r2SCAN predicts that SrAl$_2$Si$_2$ in I4/mmm has a logarithmic average phonon frequency ω$_{log}$ in r2SCAN of 14.1 meV and a r2SCAN-calculated λ × mean-squared phonon energy of 148 meV².